Within r2SCAN+SOC, SrAgAl5Ga (P4mm, No. 99) is found to have a N(E) within ~0.4 eV of E_F of 0.242 states/eV per atom and an alloy formation enthalpy from the P4/mmm parent compounds SrAgAl6 and SrAgGa6 of -45.44 meV atom⁻¹.

Within HSE06, a neutral Rh vacancy (next to 3 Rh and 5 Zn) in Sr2Rh5Zn5 (Pmmm) (24-atom cell) is found to have a N(E) within ~0.4 eV of E_F of 0.372 states/eV per atom.

Within SCAN, Pb at the Ta position in TaSi2 (P3212, No. 153) (substituted fraction x = 1/9) is found to have a N(E) within ~0.4 eV of E_F of 0.301 states/eV per atom.

Within LDA, Ta substituting for V (site 2 of 4) in ZrNb3V8 (P3m1) (1 in 24) is found to have a N(E) within ~0.4 eV of E_F of 1.162 states/eV per atom.

Within HSE06, a neutral Y vacancy in YGeBi (Cmcm, No. 63) (cell size N_atoms = 30) is found to have a N(E) within ~0.4 eV of E_F of 0.312 states/eV per atom.

Within LDA, Ga at the Si position (site 1 of 3) in Ti3Mo2Si3C8 (P3m1, No. 156) (Ga doping level: 11.1%) is found to have a N(E) within ~0.4 eV of E_F of 0.349 states/eV per atom.

Within PBEsol, YCu2O4 (I41/a, No. 88) is found to have a N(E) within ~0.4 eV of E_F of 0.391 states/eV per atom, an electron spin polarization in an energy window around E_F of 24.93 % and a largest single-site spin moment (m_max) of 0.246 Bohr magnetons.

Se at the S position (next to 1 Ag and 3 Ni) in Ni6AgS8 (R-3, No. 148) (substituted fraction x = 1/16) was studied in r2SCAN+SOC, where its N(E) within ~0.4 eV of E_F equals 0.531 states/eV per atom.